At the PBEsol level, Zr3HfO8 (space group Pmm2) (+3% uniaxial strain along [001], other dimensions held) shows an electron effective mass of 0.85 m₀. According to r2SCAN, wurtzite CdTe has an electron effective mass of 0.09 m₀. When CdTe (cubic, F-43m) is measured, the electron mass is 0.096 m_e.